YCrAl11 (C2/m) was studied in r²SCAN, where its average volume of yttrium atoms by Bader partitioning equals 16.5 Å3, its average volume of chromium atoms by Bader partitioning equals 17.8 Å3 and its average volume of aluminum atoms by Bader partitioning equals 16.7 Å3.
Within r2SCAN shifted to the HSE06 gap, Rb2BiSbO4 (C2) is found to have an index of refraction along b at a wavelength of 589 nm of 1.91, a 589 nm index of refraction with vibration direction approximately normal to (100) of 1.97 and a n(589 nm) at 8° from c of 2.10.